| Compound | Space group | System | Theory | Remark | Result |
|---|---|---|---|---|---|
| In (101) coating on AlPO₄ (101̄2) | - | - | r2SCAN+rVV10 | - | equilibrium interfacial distance d_0 2.55 angstrom |
| La₂Fe₂Ni₁₅ | R3̄m, rhombohedral | - | r2SCAN + spin-orbit coupling | - | MCA constant 0.14 MJ/m³; E_MCA 0.013 meV per magnetic atom; magnetic anisotropy field H_K 0.57 T; magnetic hardness parameter √(K/(μ₀M_s²)) 0.67; BH_max limit 79 kJ/m³ |
| Tl₂NiI₂Cl₂ | Fmmm, orthorhombic | - | r2SCAN+U+rVV10 shifted to the HSE06 gap | - | zero-frequency electronic birefringence Δn(0) 0.123; 589 nm birefringence 0.092 |
| Li₃Cr₂O₅ | P1̄, triclinic | - | r2SCAN+U | - | hole band mass in a direction inclined at 12° to [001] 2.7 mₑ; effective hole mass along a direction 8 degrees from the crystallographic b axis 5.6 mₑ |
| NaSr₂AmTi₄O₁₂ | P4̄2m, tetragonal | - | r2SCAN meta-GGA | - | Am atomic magnetic moment μ(Am) 5.55 μB |
| Sr₂MnGaTe₅ | Cmc2₁, orthorhombic | - | r2SCAN+rVV10 | - | rms atomic displacement of strontium per Cartesian direction at 298 K 0.134 angstrom; rms atomic displacement of manganese per Cartesian direction at 298 K 0.136 angstrom; rms atomic displacement of gallium per Cartesian direction at 298 K 0.120 angstrom; rms atomic displacement of tellurium per Cartesian direction at 298 K 0.126 angstrom |
| karrooite (MgTi2O5) | Cmcm | - | r2SCAN meta-GGA | - | electron polaron effective mass 6.9 mₑ |
| AgBi₂RuO₆ | R3, rhombohedral | - | r2SCAN + spin-orbit coupling | - | orbital magnetic moment of silver with spins along [−0.46 1 −0.22] 0.002 μB; orbital magnetic moment of ruthenium with spins along [−0.46 1 −0.22] -0.021 μB; orbital magnetic moment of silver with spins along [1 0.91 0.13] 0.003 μB; orbital magnetic moment of ruthenium with spins along [1 0.91 0.13] -0.021 μB |
| V₃Cr₂Ru₃ | Immm, orthorhombic | - | r2SCAN + spin-orbit coupling | - | orbital moment μ_L of Cr for b-axis magnetisation 0.003 μB; orbital contribution to the Cr magnetic moment with spins oriented along the a axis -0.001 μB |
| Ti₅TaIn₄ | P4/mmm, tetragonal | - | r2SCAN + spin-orbit coupling | - | MCA constant 0.13 MJ/m³; E_MCA 0.051 meV per magnetic atom |
| LaVO4 | P21/c | interstitial V, in the growth that favours it most | r2SCAN with HSE06 band edges | - | defect formation energy at mid-gap 0.33 eV |
| C10H9ClO3 | P-1 | - | r2SCAN+rVV10 shifted to the HSE06 gap | - | Abbe number 8.2 |
| VIr₂Zn | P4/mmm, tetragonal | - | r2SCAN meta-GGA | - | abs(C_Q) for Ir 354 MHz; highest nuclear quadrupole resonance frequency of iridium 177 MHz |
| AgBiCr₂O₈ | I4̄, tetragonal | Gd_Bi center, equilibrated with the crystal's decomposition phases | r2SCAN with HSE06 band edges | further charges may be stable; By its imaginary polar vibration the perfect crystal would distort at 0 K, and these numbers are for the undistorted form | defect formation energy at mid-gap 0.09 eV |
| SrIrIn3Ga | Pmma | 193Ir Mössbauer spectrum | r2SCAN meta-GGA | - | ΔE_Q(Ir) -0.26 mm/s |
| ordered W₀.₅Mo₀.₅Se₂ | P3̄m1, trigonal | electrons | r2SCAN + spin-orbit coupling | The undoped crystal's own electrons and holes change the coefficient by 10 μV/K or more up to 10¹⁸ per cm³ at 900 K, and the second set's often at heavier doping and lower temperature too. Those values hang on the gap, and on giving electrons and holes the same relaxation time. r2SCAN usually makes a gap too narrow. HSE06 gives these bands a gap of 1.31 eV | maximum PF/τ at 300 K 16 ×10¹⁰ W/(m K² s); maximum PF/τ at 600 K 37 ×10¹⁰ W/(m K² s); maximum PF/τ at 900 K 55 ×10¹⁰ W/(m K² s) |
| Hf₂IrB₂ | P4/mbm, tetragonal | - | r2SCAN meta-GGA | - | abs(C_Q) for Ir 173 MHz; highest nuclear quadrupole resonance frequency of iridium 86.4 MHz; B-site field-gradient asymmetry parameter 0.63 |
| CsTeF₆ | R3̄m, rhombohedral | - | r2SCAN meta-GGA | - | formation enthalpy -2.40 eV per atom |
| Ba₆Ge₂N | P2₁/c, monoclinic | - | r2SCAN shifted to the HSE06 gap | - | long-wavelength index of refraction 3.71; clamped-ion dielectric permittivity ε(∞) 13.8; refractive index at a wavelength of 589 nm 3.13; zero-frequency electronic birefringence Δn(0) 0.239; 589 nm birefringence 0.365; threshold energy for direct absorption of 1 per micrometer 0.95 eV |
| Sc₃Ga₅O₁₂ | Ia3̄d, cubic | Ga_Sc center, defect formation energy minimized over growth conditions | r2SCAN with HSE06 band edges | - | E_f(q = +3, E_F = E_VBM) -0.68 eV; E_f(q = +1, E_F = E_VBM) 0.30 eV |
| La₂Pd₄AuSb₃ | P4̄m2, tetragonal | - | r2SCAN meta-GGA | - | abs(C_Q) for Au 211 MHz; highest nuclear quadrupole resonance frequency of gold 106 MHz |
| Ti/InAlAs₂ (110) | - | - | r2SCAN meta-GGA | - | interfacial energy per unit area (γ_int) -0.94 J/m² |
| Sr2Pd3AuSb4 | P-4m2 | - | r2SCAN meta-GGA | - | abs(C_Q) for Au 45.7 MHz; highest nuclear quadrupole resonance frequency of gold 22.8 MHz |
| CaIrGa | Imma, orthorhombic | - | r2SCAN meta-GGA | - | abs(C_Q) for Ir 521 MHz; highest nuclear quadrupole resonance frequency of iridium 273 MHz |
| ZnAu₂F₁₂ | C2/c, monoclinic | - | r2SCAN meta-GGA | - | electric field gradient V_zz at Au -2.90 ×10²¹ V/m²; Au-site field-gradient asymmetry parameter 0.31 |
| TiMnIrAl | I-4m2 | 193Ir Mössbauer spectrum | r2SCAN meta-GGA | - | ΔE_Q(Ir) -0.14 mm/s; electric field gradient V_zz at Ir -0.91 ×10²¹ V/m²; Ir-site field-gradient asymmetry parameter 0.00 |
| melt-quenched amorphous Si₃N₄ | - | Cᵢ center, site-to-site average | HSE06 hybrid DFT | this method failed its lab check in oxides; a learned potential made the glass | E(−/2−) - E_VBM 2.42 eV; E_CBM - E(−/2−) 1.79 eV; E(2+/0) - E_VBM 1.23 eV; E_CBM - E(2+/0) 2.98 eV; E(0/2−) - E_VBM 2.58 eV; E_CBM - E(0/2−) 1.63 eV |
| fergusonite LuNbO4 | C2/c | Ti on Nb's site | r2SCAN with HSE06 band edges | - | E(0/−) - E_VBM 0.97 eV; E_CBM - E(0/−) 4.26 eV |
| CeZnSi | P6̄m2, hexagonal | - | r2SCAN meta-GGA | - | Si 3p orbital occupancy per atom 3.4; centre of gravity of the occupied Si 3p states with respect to the Fermi energy -2.36 eV |
| Mn₂NiSe₄ (2L) | - | - | r2SCAN+rVV10 | this method failed a lab check: work of separation | work of separation 0.429 J/m² |
| hexagonal Ge₂Sb₂Te₅ | - | electrons | r2SCAN + spin-orbit coupling | The undoped crystal's own electrons and holes change the coefficient by 10 μV/K or more up to 10¹⁸ per cm³ at 300 K, up to 10¹⁹ at 600 K and up to 10²⁰ at 900 K, and the second set's often at heavier doping and lower temperature too. Those values, of which some even have their sign reversed, hang on the gap, and on giving electrons and holes the same relaxation time. r2SCAN usually makes a gap too narrow. HSE06 gives these bands a gap of 0.25 eV | Seebeck coefficient at 600 K and a carrier concentration of 1e+18 cm⁻³ 62 μV/K; Seebeck coefficient at 600 K and a carrier concentration of 1e+19 cm⁻³ -124 μV/K; Seebeck coefficient at 600 K and a carrier concentration of 1e+20 cm⁻³ -164 μV/K; Seebeck coefficient at 600 K and a carrier concentration of 1e+21 cm⁻³ -106 μV/K |
| KHgCrF₆ | P3̄1c, trigonal | - | r2SCAN + spin-orbit coupling | - | orbital magnetic moment of chromium with spins along [−0.02 0 1] -0.027 μB |